CaLuSe₂ (R-3m, rhombohedral) by rVV10 => density of states within about 0.2 eV of the Fermi level 0.370 states/eV per atom, mean Fermi velocity 6.256 10⁵ m/s
BaSrCu₂Zn₂ (P-3m1, trigonal) by WC (remark: doubtful) => density of states within about 0.2 eV of the Fermi level 0.598 states/eV per atom